Task: estimate the LDA result for the neutral point defect v_{Al} (next to 8 Al, 2 Nb and 2 Ta) in monoclinic Ta-Nb-Al compound TaNbAl6 [C2/m] (24 atoms per supercell, pure elements as reference) (remark: doubtful: it includes the strain energy of another functional's geometry).
Answer: E_form 2.53 eV

Q: What does revPBE give for the neutral point defect Ba_{i} in tetragonal Ba2HfO4 (barium hafnium oxide) [I4/mmm] (35 atoms per supercell, pure elements as reference) (remark: doubtful: it includes the strain energy of another functional's geometry)?
A: The E_form is 6.13 eV.

Task: estimate the PBEsol result for the neutral point defect v_{Sc} (site 3 of 3) in orthorhombic Sc3InAlN5 (scandium indium aluminum nitride) [Imm2] (30 atoms per supercell, pure elements as reference) (remark: doubtful: it includes the strain energy of another functional's geometry).
Answer: E_form 9.47 eV

Task: estimate the PET-OMat-S (machine-learned potential) result for the neutral point defect Mo_{V} in trigonal Mo1 S1 Te3 V1 [P3m1] (24 atoms per supercell, pure elements as reference) (remark: doubtful: it includes the strain energy of another functional's geometry).
Answer: E_form 0.26 eV

Task: estimate the SevenNet-0 (machine-learned potential) result for the neutral point defect v_{O} (next to 1 Hf and 2 Ru) in orthorhombic HfRu2IrO8 (hafnium ruthenium iridium oxide) [Pmmm] (24 atoms per supercell, pure elements as reference).
Answer: E_form 3.38 eV

Q: What does r2SCAN give for the neutral point defect v_{Li} in rhombohedral NaLiTa2O6 (sodium lithium tantalum oxide) [R3] (40 atoms per supercell, pure elements as reference) (remark: doubtful: it includes the strain energy of another functional's geometry)?
A: The E_form is 5.21 eV.

Q: What does r2SCAN give for a neutral Se-on-Hg antisite in CdHgSSe [Pmm2] (32-atom cell, from the pure elements) (remark: doubtful: it includes the strain energy of another functional's geometry)?
A: The E_form is 2.00 eV.

Task: estimate the LDA result for the neutral point defect v_{C} (next to 6 Zr) in rhombohedral Zr3MoC4 (zirconium molybdenum carbide) [R-3m] (32 atoms per supercell, pure elements as reference) (remark: doubtful: it includes the strain energy of another functional's geometry).
Answer: E_form 1.05 eV

Q: What does PBEsol give for the neutral point defect v_{O} (site 2 of 4) in tetragonal Hf3ZrO8 (hafnium zirconium oxide) [P-4m2] (48 atoms per supercell, pure elements as reference) (remark: doubtful: it includes the strain energy of another functional's geometry)?
A: The E_form is 6.28 eV.

Task: estimate the PBEsol result for the neutral point defect Al_{i} in tetragonal InAl2P3 (indium aluminum phosphide) [I-4m2] (30 atoms per supercell, pure elements as reference) (remark: doubtful: it includes the strain energy of another functional's geometry).
Answer: E_form 3.55 eV

Task: estimate the PBE result for the neutral point defect Va_{V} in rutile VO2 (O-rich limit, 24-atom supercell) (remark: doubtful: it includes the strain energy of another functional's geometry).
Answer: E_form -3.00 eV

Task: estimate the r2SCAN result for the neutral point defect v_{Ta} (site 2 of 2) in orthorhombic TaWN2 (tantalum tungsten nitride) [Pmm2] (24 atoms per supercell, pure elements as reference).
Answer: E_form 0.67 eV

Q: What does PBEsol give for a neutral F interstitial in InGaZnO4 [R3m] (28-atom cell, from the pure elements)?
A: The E_form is 0.37 eV.

Q: What does PBE give for the neutral point defect O_{i} in trigonal S [P3_121] (24 atoms per supercell, pure elements as reference) (remark: doubtful: it includes the strain energy of another functional's geometry)?
A: The E_form is -0.88 eV.

Task: estimate the PBE+D3(BJ) result for a neutral Se-on-S antisite in Zn2SSe [P3m1] (36-atom cell, from the pure elements) (remark: doubtful: it includes the strain energy of another functional's geometry).
Answer: E_form 0.65 eV

Task: estimate the PBE result for the neutral point defect v_{Zn} in B3 ZnO (Zn-rich limit, 32-atom supercell).
Answer: E_form 5.25 eV